Calculated properties

Calculations on gaseous RuMeF (name: fluoro(methyl)ruthenium) with PBE0-D3(BJ)//ωB97X-D3(BJ) (remark: not checked against measurements) yield a vertical IE of 9.29 eV, an adiabatic IE of 8.39 eV and a vertical electron affinity (VEA) of 1.54 eV.
With transition-state theory on r2SCAN+rVV10, we obtain for the reaction Si-O + HF → Si-F + H-O of one molecule with one Si-O bond in Si32C16O48H32 supercell representing OSG (SiCOH) with one CH2 bridge per three oxygen bridges (site selected as typical, Si–O distance 1.63 Å, first shell of 4 O for the attacked Si and 2 Si for the leaving O, Si–O–Si = 144°) (remark: not checked against measurements; the glass is a bond-switching model; the highest of 2 saddles; rough, as the saddle's unstable mode wasn't resolved; no tunnelling or back reaction) a log10 of the pre-exponential factor in s⁻¹ at 25 °C, including the zero-point contribution of 11.1, a log10(k/s⁻¹) at 400 °C, with the molecule already next to the bond of -0.2, a decadic logarithm of the rate in s⁻¹, normalised per bond, with the dissolved molecules in equilibrium with 1 bar of gas at 400 °C of -3.2, a log10 of the pre-exponential factor in s⁻¹ at 400 °C, including the zero-point contribution of 11.3, a log10(k/s⁻¹) at 900 °C, with the molecule already next to the bond of 4.7 and a decadic logarithm of the rate in s⁻¹, normalised per bond, with the dissolved molecules in equilibrium with 1 bar of gas at 900 °C of 0.4.
Calculations on the gas-phase dissociation RuMe(CO)2⁺ → RuMe(CO)⁺ + CO with ωB97M-V//ωB97X-D3(BJ) (remark: not checked against measurements) yield a dissociation energy D_0 of 1.81 eV.
With HISS, we obtain for a vacancy of Al in wurtzite AlN in P63mc (net spin 2 μB at charge -1 and 1 μB at charge -2) (remark: such values missed their lab check) an emission FWHM at 0 K for electron capture in charge state -1 of 0.59 eV and a free-to-bound emission linewidth at 0 K (hole capture in charge state -2) of 0.58 eV.
With rev-vdW-DF2, we obtain for CH2C(C)CH(ads) → CH2CC(ads) + CH(ads) on ε-TaN(10-11) (N termination) (remark: not checked against measurements) a reaction energy at infinite separation of the adsorbed species of -1.29 eV.
Calculations on the reaction Si-H + H2O → Si-OH + H2 of one molecule with one Si-H bond in a-SiN:H with 20 at.% H (Si44N62H26 model) (attack at Si bearing 1 H and 3 N, leaving H attached to 1 Si, one 1.47 Å bond chosen as representative) with PBE0-D3(BJ) on r2SCAN+rVV10 geometries (remark: the same calculation in r2SCAN+rVV10 missed its lab check on reaction energies; the glass is a bond-switching model) yield an energy of reaction (referenced to the free gas and pristine glass, with the byproduct desorbed to the gas phase, negative when favorable) of -0.97 eV.
Calculations on an O atom (bonded to 2 Si at 1.64 to 1.71 Å and 1 La at 2.67 Å; at the SiO2/HfO2 interface nearest the channel's upper face) in a stack of La-doped HfO2/SiO2 on Si(001) with DFT-HSE06 (remark: one small model of the interface) yield a ground-state O partial charge from intrinsic atomic orbitals of -0.88 e.
Calculations on an In atom (neighbours O at 2.10, 2.11, 2.13 and 2.14 Å; nearest metal In at 3.12 Å; 2.18 Å from the defect) with the most spin in its sphere at an O vacancy (charge +1; the missing O was bonded to 2 In, 1 Ga and 1 Zn; nearest metals Ga at 1.9 Å, Zn at 2.0 Å, In at 2.2 Å, In at 2.3 Å and In at 3.7 Å) in amorphous InGaZnO4 cooled from the melt at 270 K/ps with HSE06 on r2SCAN geometries (remark: not checked against measurements; a learned potential made the glass; it may ionize in a larger cell; this method's Ga and In couplings were 30 to 70% too small in two measured radicals; the isotropic part lacks core polarization; this form is never the stable one in HSE06) yield a ¹¹⁵In Fermi contact hyperfine coupling of 1662 MHz, a ¹¹⁵In A-tensor principal value (smallest by absolute value) of 1632 MHz, a principal ¹¹⁵In hyperfine coupling constant of intermediate magnitude of 1635 MHz and a principal ¹¹⁵In hyperfine coupling constant of greatest magnitude of 1719 MHz.
Calculations on Pt on Ge's site in diamond-cubic Ge in Fd-3m (net spin 1 μB at charge -1 and 0 μB at charge -2) with DD-r2SCAN (remark: the spin is unsure; such values missed their lab check) yield a Franck-Condon photoionization energy for electron release from charge -2 of 0.12 eV and a photon energy of vertical emission on hole capture at charge -2, if radiative of 0.59 eV.
Calculations on the gas-phase reaction HF + Si(OH)3(Si(OH)3) → SiH(OH)3 + SiF(OH)3 (second reactant: a molecular model of an oxygen vacancy, which is an Si-Si bond; surface modeled: silica) with PBE0-D3(BJ)//ωB97X-D3(BJ) (remark: not checked against measurements) yield an enthalpic barrier at 298 K from infinitely separated reactants along the singlet reaction path of 94.1 kJ/mol.
Calculations on the second saddle point on the pathway for aqueous-phase Si–N cleavage by H3PO4 in a Si(NH2)2F–NHSiH3 cluster representing silicon nitride (no further explicit waters, etchant at 1 mol/L, associative path; at this point: H transfer) with B3LYP-D4/C-PCM yield a distance between the central Si and the leaving N of 1.806 Å and an imaginary frequency (absolute value) of 1077 1/cm.
Calculations on half-Heusler RuHfSb (r2SCAN-relaxed structure) with r2SCAN + Boltzmann transport with a constant mean free path (remark: this method missed its lab check) yield a low-field ordinary Hall constant at 295 K (positive if hole-like) of 2.17 ×10⁻¹⁰ m³/C.
Calculations on a N interstitial in alpha-Al2O3 in R-3c (charge -1, atom: O with 1 N at 1.50 Å and 2 Al at 1.81 to 1.88 Å, 1.5 Å from the defect) with HSE06 ΔSCF on r2SCAN geometries (remark: such values missed their lab check) yield an O 1s core-level binding energy shift from the defect-free crystal of -0.75 eV.
With PBE0-D3(BJ)//ωB97X-D3(BJ), we obtain for the gas-phase dissociative electron attachment e⁻ + TaF5(SMe2) → TaF4(SMe2)⁻ (as loosely held pieces) + F (remark: not checked against measurements) a thermodynamic threshold energy at 0 K of 4.81 eV.
Calculations on a complex of an As atom occupying a Si lattice site and a H interstitial in 4H-SiC in P63mc (4H polytype, charge +1, spin 1/2, on the quasi-cubic site of Si, about Cs symmetry, nucleus: Si with 4 C at 1.87 Å and 1 H at 1.94 Å, 3.26 Å from the atom with the most spin) with DD-PBE0 on HSE06 geometries (remark: this charge is never the stable one) yield a spin-up minus spin-down electron count in the atom's Voronoi cell of 0.022 electrons.
Calculations on the reaction Zn(TMEDA)* + 2 F* → Zn vacancy + ZnF2(TMEDA)(g) (TMEDA = tetramethylethylenediamine) at a top Zn atom (originally bonded to 5 F) on (110) ZnF2 surface (lateral cell area of 1.65 nm²) with HSE06-D3(BJ)//r2SCAN+rVV10 (remark: not checked against measurements) yield a desorption energy of the etching product of 4.20 eV.
With DFT-PBEsol, we obtain for wurtzite Al0.75Sc0.25N with Si on 6.25% of the cation sites and compensating vacancies on 2.08% of the cation sites ((0001) film at +3% biaxial strain, one quasi-random Al32Sc12Si3N48 cell, single domain) (remark: the same calculation in r2SCAN+rVV10 missed its lab check; functionals disagree widely) a clamped-film piezoelectric coefficient d33,f along the film normal of 35.68 pm/V.
Calculations on gaseous MoCp(CO)⁺ (triplet, cation of: carbonyl(cyclopentadienyl)molybdenum) with PBE0-D3(BJ)//ωB97X-D3(BJ) (remark: the singlet is spin-contaminated, so the true gap is probably about twice this) yield a singlet–triplet splitting ΔE_ST (singlet minus triplet, no ZPE) of 0.26 eV.
Calculations on the gas-phase dissociative ionization e⁻ + imidazole → C3H3N2⁺ (SMILES C1=CN=C[N]1) + H + 2 e⁻ with CCSD(T)//ωB97X-D3(BJ) yield a thermodynamic threshold energy at 0 K of 13.67 eV.
Calculations on an O atom (bonded to 1 In, 1 Ga and 2 Zn; 2.85 Å from the defect) at interstitial H (charge +1; as a hydroxyl; nearest metals Zn at 2.6 Å, Ga at 2.7 Å, Zn at 2.8 Å, Zn at 2.8 Å and In at 2.9 Å) in amorphous indium gallium zinc oxide with an atomic ratio of In:Ga:Zn = 5:1:6 with DFT-r2SCAN (remark: such values missed their lab check; a learned potential made the glass) yield a ¹⁷O QCC (C_Q) of 2.21 MHz and a η (EFG) of 0.70.
With harmonic transition-state theory on optB88-vdW//rev-vdW-DF2, we obtain for breakdown of CHOH already adsorbed on iridium (211) into CH* and OH* (remark: the same calculation in rev-vdW-DF2 missed its lab check on barriers) a log₁₀ of the forward rate constant k_f (s⁻¹) at 200 °C of 3.6, a log₁₀ of the forward rate constant k_f (s⁻¹) at 300 °C of 5.1, a log₁₀ of the forward rate constant k_f (s⁻¹) at 400 °C of 6.2 and a common logarithm of the rate constant of the back reaction in s⁻¹ per site, at 300 °C and unit coverages of -0.8.
Calculations on Au_Rh at the (111) intrinsic stacking fault in Rh in Fm-3m with DFT-r2SCAN yield a Bader charge of Au at the site nearest the fault plane of -0.27 e, a shortest interatomic distance from Au at the site adjacent to the fault plane (closest site) of 2.728 Å, a gold Bader net charge away from the fault (bulk-like site) of -0.27 e, a d_NN(Au) far from the fault of 2.728 Å and a ΔV_rel at a site remote from the fault plane of 3.6 Å³.
Calculations on a Zn atom (bonded to 3 O; to 5 O without the defect; 2.36 Å from the defect) at an O vacancy holding two H (charge +2; as one H on metal and a hydroxyl; the missing O was bonded to 1 Ga and 3 Zn; nearest metals Ga at 1.7 Å, Zn at 2.1 Å, Zn at 2.2 Å, Zn at 2.7 Å and Ga at 3.0 Å) in amorphous indium gallium zinc oxide with an atomic ratio of In:Ga:Zn = 1:3:2 with DFT-r2SCAN (remark: not checked against measurements; a learned potential made the glass; includes a lasting rearrangement of the glass; without the cell's charged background, about 0.2 eV higher per unit of positive charge; with the core hole its sign may differ) yield a Zn 1s XPS binding energy shift (initial-state approximation) referenced to the mean of all Zn sites in the defect-free film of 0.95 eV and an initial-state Zn 1s core-level shift (CLS) from the same atom's binding energy in the pristine structure of 1.11 eV.
Calculations on Nb at the bcc Mo Σ9 (114)[1-10] symmetric tilt GB (substitutional at a Mo site 2.9 Å from the GB plane, one solute per 0.84 nm²) with DFT-r2SCAN (remark: this method missed its lab check) yield an energy of the segregated solute minus that of the solute on a substitutional site in bulk Mo of 0.05 eV.